Computed values

Crystal & Symmetry & Case & Theory & Remark & Result \\
\hline
ordered Ga0.25Al0.75P & P-43m, cubic & Ni incorporated on the Al sublattice (Ni_Al), an ordered alloy & r2SCAN & - & net atomic charge of Ni from Bader analysis, defect charge state 0 0.47 e; net atomic charge of Ni from Bader analysis, defect charge state -1 0.46 e; net atomic charge of Ni from Bader analysis, defect charge state -2 0.27 e \\
rhombohedral Bi2Se3 & R-3m, rhombohedral & Ni interstitial defect (Ni_i) & r2SCAN+rVV10 & - & net atomic charge of Ni from Bader analysis, defect charge state +2 0.72 e; net atomic charge of Ni from Bader analysis, defect charge state +1 0.42 e; net atomic charge of Ni from Bader analysis, defect charge state 0 0.19 e \\
(111) surface of nickel with one adatom & - & added Ni atom (originally bonded to 3 Ni) carrying 4 PF3, 1.30 nm² cell & r2SCAN+rVV10 & a state may be metastable & Bader charge q of the nickel atom -0.04 e; Q_Bader(ligands, total) -0.08 e; outward movement of the Ni atom 2.74 angstrom; number of remaining Ni–surface bonds 0 \\
HfSiO4 & I41/amd, tetragonal & Ni incorporated on the Si sublattice (Ni_Si) & r2SCAN & this charge state isn't settled & net atomic charge of Ni from Bader analysis, defect charge state +2 1.58 e; net atomic charge of Ni from Bader analysis, defect charge state +1 1.59 e; net atomic charge of Ni from Bader analysis, defect charge state 0 1.55 e \\
macedonite (PbTiO3) & - & Ni incorporated on the Ti sublattice (Ni_Ti) & r2SCAN & - & net atomic charge of Ni from Bader analysis, defect charge state +1 1.47 e; net atomic charge of Ni from Bader analysis, defect charge state -2 1.30 e \\